According to DFT (r2SCAN), IrGdSi [Pnma] has a plasma frequency of 2.53 eV, a rms Fermi velocity of 3.75 ×10⁵ m/s, a resistivity times mean free path of 30.7 ×10⁻¹⁶ Ω m², a lowest plasma frequency of 2.33 eV, a highest plasma frequency of 2.68 eV and a resistivity times mean free path along best axis of 27.4 ×10⁻¹⁶ Ω m². At the DFT (r2SCAN) level, SnCu5 [Cmmm] shows a plasma frequency of 7.86 eV, a rms Fermi velocity of 10.6 ×10⁵ m/s, a resistivity times mean free path of 8.70 ×10⁻¹⁶ Ω m², a lowest plasma frequency of 7.65 eV, a highest plasma frequency of 8.18 eV and a resistivity times mean free path along best axis of 8.08 ×10⁻¹⁶ Ω m². At the DFT (r2SCAN) level, Zn2Ni2Ca3Sb4 [P-3m1] shows a plasma frequency of 2.95 eV, a rms Fermi velocity of 4.44 ×10⁵ m/s, a resistivity times mean free path of 28.6 ×10⁻¹⁶ Ω m², a lowest plasma frequency of 0.42 eV, a highest plasma frequency of 3.60 eV and a resistivity times mean free path along best axis of 19.3 ×10⁻¹⁶ Ω m². At the DFT (r2SCAN) level, Y6NiSe5 [C2/m] shows a plasma frequency of 1.44 eV, a rms Fermi velocity of 2.63 ×10⁵ m/s, a resistivity times mean free path of 67.2 ×10⁻¹⁶ Ω m², a lowest plasma frequency of 1.28 eV, a highest plasma frequency of 1.60 eV and a resistivity times mean free path along best axis of 53.3 ×10⁻¹⁶ Ω m². At the DFT (r2SCAN) level, Ti3Cu2Au [P4mm] shows a plasma frequency of 2.55 eV, a rms Fermi velocity of 2.25 ×10⁵ m/s, a resistivity times mean free path of 18.5 ×10⁻¹⁶ Ω m², a lowest plasma frequency of 1.37 eV, a highest plasma frequency of 2.97 eV and a resistivity times mean free path along best axis of 14.2 ×10⁻¹⁶ Ω m². According to DFT (r2SCAN), Mn5Si3 [I4/mcm] has a plasma frequency of 2.18 eV, a rms Fermi velocity of 2.21 ×10⁵ m/s, a resistivity times mean free path of 24.1 ×10⁻¹⁶ Ω m², a lowest plasma frequency of 2.17 eV, a highest plasma frequency of 2.20 eV and a resistivity times mean free path along best axis of 21.7 ×10⁻¹⁶ Ω m². At the DFT (r2SCAN) level, La4O3N [Pm-3m] shows a plasma frequency of 5.50 eV, a rms Fermi velocity of 7.37 ×10⁵ m/s and a resistivity times mean free path of 12.2 ×10⁻¹⁶ Ω m². According to DFT (r2SCAN), Sn3Ga3In [R-3] has a plasma frequency of 5.61 eV, a rms Fermi velocity of 8.19 ×10⁵ m/s, a resistivity times mean free path of 14.0 ×10⁻¹⁶ Ω m², a lowest plasma frequency of 5.41 eV, a highest plasma frequency of 5.70 eV and a resistivity times mean free path along best axis of 13.6 ×10⁻¹⁶ Ω m². According to DFT (r2SCAN), Au4NbTa [Cmmm] has a plasma frequency of 6.74 eV, a rms Fermi velocity of 7.19 ×10⁵ m/s, a resistivity times mean free path of 8.41 ×10⁻¹⁶ Ω m², a lowest plasma frequency of 5.59 eV, a highest plasma frequency of 7.29 eV and a resistivity times mean free path along best axis of 7.24 ×10⁻¹⁶ Ω m². According to DFT (r2SCAN), Ca2Mg5Zn4 [Immm] has a plasma frequency of 4.60 eV, a rms Fermi velocity of 6.34 ×10⁵ m/s, a resistivity times mean free path of 15.8 ×10⁻¹⁶ Ω m², a lowest plasma frequency of 4.08 eV, a highest plasma frequency of 4.90 eV and a resistivity times mean free path along best axis of 14.1 ×10⁻¹⁶ Ω m². At the DFT (r2SCAN) level, VNi2Ru [P4/mmm] shows a plasma frequency of 3.93 eV, a rms Fermi velocity of 4.02 ×10⁵ m/s, a resistivity times mean free path of 14.3 ×10⁻¹⁶ Ω m², a lowest plasma frequency of 3.33 eV, a highest plasma frequency of 4.91 eV and a resistivity times mean free path along best axis of 9.75 ×10⁻¹⁶ Ω m². According to DFT (r2SCAN), Fe14VGe [Cmmm] has a plasma frequency of 3.66 eV, a rms Fermi velocity of 3.28 ×10⁵ m/s, a resistivity times mean free path of 14.8 ×10⁻¹⁶ Ω m², a lowest plasma frequency of 3.48 eV, a highest plasma frequency of 3.80 eV and a resistivity times mean free path along best axis of 14.0 ×10⁻¹⁶ Ω m².